Computed values

| crystal | space group | system | method | result |
|---|---|---|---|---|
| NiFeB2 | No. 38 | - | PET-OMat-S (machine-learned potential) | atomic volume 8.0 Å3/atom |
| ordered AlP0.5As0.25Sb0.25 | No. 82 | - | GFN1-xTB (tight binding) | atomic volume 22.1 Å3/atom |
| HgZnSe2 | R3m | - | LDA | ΔEf -0.41 eV atom⁻¹ |
| ordered AlAs0.5P0.5 | No. 156 | superlattice with 4/4 periodicity | PBEsol | average electron effective mass 0.37 m_0 |